crystal  space group  functional  remark  energy difference ΔE with respect to the P6/mmm phase [meV/atom]
WS3  P4/ncc, #130  r2SCAN  doubtful: it includes the strain energy of another functional's geometry  -315.8